Computed values

compound; functional; remark; Δ‡H at 298 K (doublet PES, referenced to separated reactants) [kJ mol⁻¹]
the gas-phase abstraction Mo(PhMe)2 + CH3 → Mo(cyclo[C(CH2)CHCHCHCHCH])(PhMe) + CH4; PBE0-D3(BJ)//ωB97X-D3(BJ); the same calculation in ωB97M-V missed its lab check on activation energies; 34.9